First-principles data

compound; symmetry; theory; density of states within about 0.4 eV of the Fermi level [states/eV per atom]
Ga₂Ta₅Si; Fmmm, no. 69; BLYP; 0.433